Calculated properties

## Si(100)-(2×1), with one H on each dimer atom, one impact of a neutral 50 eV Ar atom, incident along the normal, on a line that passes 0.35 Å from H 1.4 Å above the top and 0.28 Å from Si at the top, slab at 0 K, at the moment of the greatest force on the projectile
r2SCAN molecular dynamics results
remark: one trajectory, not a mean
F$_{net}$ on the projectile: 59.5 eV/Å
projectile–Si nearest-neighbor distance: 1.42 Å
depth z of the projectile (z = 0 at the topmost host atom, z > 0 below): -1.04 Å
kinetic energy (KE) of the impinging particle: 16.01 eV

## the gas-phase dissociation NbCl5(NCMe)⁻ (in loosely held pieces) → NbCl4(NCMe) + Cl⁻, NCMe: acetonitrile
ωB97M-V//ωB97X-D3(BJ) results
remark: not checked against measurements; the ion may have a lower form
reaction energy for dissociation at 0 K: 2.20 eV